Task: estimate the ωB97M-V/SMD//B3LYP-D4 result for the aqueous In(OH)2(H2O)-AsH2 + HCl reaction (In–As cleavage, InAs cluster model) (microsolvated by 3 additional H2O, c(preassociated etchant) = 1 mol/L, entering ligand first adds to the metal center) (remark: this method missed its lab check; the metal has fewer neighbors than in many solids, so may react far more easily than its film; the metal may hold too few waters; ωB97M-V's barriers on metals are below measured ones).
Answer: Δ‡G at 25 °C (greatest increase from the reactants or any preceding local minimum) 102.3 kJ/mol and per-bond log10 TST rate (rate in s⁻¹) for 1 M preassociated etchant at T = 25 °C -5.1

Q: What does LC-ωPBE-D3(BJ)/SMD//B3LYP-D4 give for aq. HO2⁻ oxidation of Si(SiH3)2(OH)-SiH3 (Si-Si bond, Si cluster model) (extra explicit H2O: 3, etchant: 1 mol/L, reaction type: multistep oxidation) (remark: this method missed its lab check)?
A: The Δ‡G at 25 °C (greatest increase from the reactants or any preceding local minimum) is 53.2 kJ/mol and the log10 of the Eyring rate constant per bond (s⁻¹) at 25 °C and 1 M etchant is 3.5.

Task: estimate the ωB97M-V/C-PCM//B3LYP-D4 result for Ge-Si bond oxidation in an aqueous medium with HO2⁻ as the oxidant (SiGe represented by a GeH(SiH3)2-SiH3 cluster) (1 M etchant, 3 extra explicit solvent waters, competing path to the lowest found, oxidation in multiple steps) (remark: this method missed its lab check; ωB97M-V's barriers for Ge and SiGe are far above those from measured etch rates).
Answer: Δ‡G at 25 °C (greatest increase from the reactants or any preceding local minimum) 43.5 kJ/mol

Task: estimate the DLPNO-CCSD(T)/CBS//B3LYP-D4 plus ωB97M-V/SMD solvation result for the H3O⁺-assisted cleavage of the Si-N bond in SiH2(NH2)-NHSiH3 (a model cluster for hydrogen-rich silicon nitride or polysilazane) by aqueous HF (3 extra explicit H2O, [preassociated etchant] = 1 M, associative alternative to the lowest-energy path found) (remark: this method missed its lab check; rough, as a constrained structure stands in for a saddle; ωB97M-V's Si-N barriers are far below those from measured etch rates).
Answer: Δ‡G at 25 °C (greatest increase from the reactants or any preceding local minimum) 21.4 kJ/mol

Task: estimate the ωB97M-V/SMD//B3LYP-D4 result for the rupture of the Ge–H bond in Ge(GeH3)(OH)2-H (a cluster representing germanium) on reaction with HF2⁻ in aqueous medium (with 3 extra explicit water molecules and 1 M etchant, via an associative route) (remark: this method missed its lab check; ωB97M-V's barriers for Ge and SiGe are far above those from measured etch rates).
Answer: Δ‡G at 25 °C (greatest increase from the reactants or any preceding local minimum) 113.6 kJ/mol, log10 of the Eyring rate constant per bond (s⁻¹) at 25 °C and 1 M etchant -7.1 and log10 of the dilute-limit bimolecular TST rate constant per bond in M⁻¹ s⁻¹ at 25 °C -7.1

Task: estimate the LC-ωPBE-D3(BJ)/SMD//B3LYP-D4 result for the aqueous cleavage of the Si-O bond of Si(CH3)-O at a corner of the cage Si4O6, whose other corners bear H (a cluster model of a low-k organosilicate) by OH⁻ (with 3 extra explicit water molecules and 1 M etchant, via an associative route) (remark: this method missed its lab check).
Answer: Δ‡G at 25 °C (greatest increase from the reactants or any preceding local minimum) 57.4 kJ/mol and log10 of the Eyring rate constant per bond (s⁻¹) at 25 °C and 1 M etchant 2.7

Q: What does DLPNO-CCSD(T)/CBS//B3LYP-D4 plus ωB97M-V/SMD solvation give for Si-Si scission by HF2⁻(aq) (Si model cluster: Si(SiH3)2(OH)-SiH3) (3 additional explicit water molecules, 1 M etchant, associative pathway, not the lowest path found) (remark: this method missed its lab check)?
A: The Δ‡G at 25 °C (greatest increase from the reactants or any preceding local minimum) is 84.5 kJ/mol.

Task: estimate the PBE0-D3(BJ)/SMD//B3LYP-D4 result for the aqueous cleavage of the Ge-O bond of GeCl3-OGeH3 (a cluster model of GeO2) by OH⁻ (3 further explicit waters, etchant at 1 mol/L, associative path) (remark: this method missed its lab check).
Answer: Δ‡G at 25 °C (greatest increase from the reactants or any preceding local minimum) 49.5 kJ/mol and log10 of the Eyring rate constant per bond (s⁻¹) at 25 °C and 1 M etchant 4.1

Task: estimate the DLPNO-CCSD(T)/CBS//B3LYP-D4 plus ωB97M-V/SMD solvation result for Si–H bond scission in SiH3-H by F⁻(aq) (with 3 extra explicit water molecules and 1 M etchant, via an associative route) (remark: this method missed its lab check).
Answer: Δ‡G at 25 °C (greatest increase from the reactants or any preceding local minimum) 115.3 kJ/mol and log10 of the Eyring rate constant per bond (s⁻¹) at 25 °C and 1 M etchant -7.4

Q: What does r2SCAN-D4/SMD//B3LYP-D4 give for H3PO4-promoted Si–O bond cleavage by water in the gallium silicate cluster Si(OH)3-OGa(OH)2(H2O) in aqueous solution (3 additional explicit water molecules, 1 M etchant, associative pathway, not the lowest path found) (remark: this method missed its lab check; the metal has fewer neighbors than in many solids, so may react far more easily than its film; the metal may hold too few waters; forms with a further bridge, which can be much lower, were left out)?
A: The Δ‡G at 25 °C (greatest increase from the reactants or any preceding local minimum) is 77.6 kJ/mol.

Q: What does LC-ωPBE-D3(BJ)/SMD//B3LYP-D4 give for the aqueous cleavage of the Si-O bond of Si(OSiH3)(OH)2-OSiH3 (a cluster model of SiO2) by water (helped by acetic acid) (with 3 extra explicit water molecules and 1 M etchant, via an associative route) (remark: this method missed its lab check)?
A: The Δ‡G at 25 °C (greatest increase from the reactants or any preceding local minimum) is 77.9 kJ/mol and the log10 of the Eyring rate constant per bond (s⁻¹) at 25 °C and 1 M etchant is -0.9.

Q: What does ωB97M-V/C-PCM//B3LYP-D4 give for the aqueous cleavage of the Ge-Si bond of Ge(SiH3)(OH)2-SiH3 (a cluster model of SiGe) by water (helped by H3PO4) (3 further explicit waters, etchant at 1 mol/L, an alternative to the lowest path found, direct path with no adduct) (remark: this method missed its lab check; ωB97M-V's barriers for Ge and SiGe are far above those from measured etch rates)?
A: The Δ‡G at 25 °C (greatest increase from the reactants or any preceding local minimum) is 195.5 kJ/mol.